We ran rev-vdW-DF2//r²SCAN+rVV10 on CH2 on amorphous SiO2 with 4.1 OH/nm² (adsorbed without dissociation, 0.69/nm²) (remark: the same calculation in r2SCAN+rVV10 missed its lab check; one small patch, and a learned potential made the glass; the surface is metastable, as it has a lower form; at best metastable, as a reacted form is lower in r2SCAN+rVV10) and found that its adsorption energy E_ads (negative = exothermic) is -0.17 eV.